First-principles data

Compound  Functional  Remark  Electron barrier [eV]  Hole barrier [eV]
Ni2Si on InAlAs2(001)  r2SCAN with HSE06 band edges  this method failed a lab check: a barrier's change between two contacts on one III–V crystal; this method failed a lab check: a barrier's change between two nitrides or other such compounds on Si or Ge  0.642  0.719